At the HSE06 on r²SCAN geometries level, an O atom (bonded to 2 In and 1 Ga; 3.38 Å from the defect) at interstitial H (charge -1; as H on metal; nearest metals In at 1.8 Å, In at 2.2 Å, Ga at 3.0 Å, Zn at 3.6 Å and In at 3.7 Å) in a-InGaZnO (In:Ga:Zn = 3:2:1) (remark: such values missed their lab check; a learned potential made the glass; usually not the lowest form at this charge; includes a lasting rearrangement of the glass) shows a quadrupole coupling C_Q of ¹⁷O of 5.46 MHz. At the LAK on r²SCAN geometries level, an O atom (bonded to 2 Ga and 1 Zn; 2.73 Å from the defect) at an O vacancy with one H 2.4 Å away (charge -1; as H on metal; the missing O was bonded to 1 Ga and 3 Zn; the metals nearest to the vacant site are Zn at 1.6 Å, Ga at 1.8 Å, Zn at 2.0 Å, Zn at 2.5 Å and Zn at 3.5 Å) in amorphous Ga-Zn oxide (Ga:Zn = 1:2) (remark: such values missed their lab check; a learned potential made the glass; metals trap two of the electrons, and in HSE06 such forms are almost never as stable as charge +1) shows a quadrupole coupling C_Q of ¹⁷O of 5.05 MHz.